First-principles data

At the r²SCAN+rVV10 level, In_i^0 in Ag12CuIn3 [P4/mmm] (32-atom cell) shows a density of electronic states g(E) within roughly 0.4 eV on either side of the Fermi level of 0.275 states/eV per atom.